h-boron nitride, complex formed by the N vacancy and substitutional Be on the B site (V<sub>N</sub>–Be<sub>B</sub>), at the measured lattice, charge +1, spin 1/2, about Cs symmetry, nucleus: B with 2 N at 1.38 Å, with the most spin, mean of 2 alike / HSE06 (remark: this charge is never the stable one; in a test radical the isotropic part was over 25% off the all-electron value) / principal ¹¹B hyperfine value (smallest in size) 73.2 MHz / principal ¹¹B hyperfine value (middle in size) 75.9 MHz / principal ¹¹B hyperfine value (largest in size) 128 MHz / core-polarization part of the isotropic ¹¹B hyperfine coupling -21.0 MHz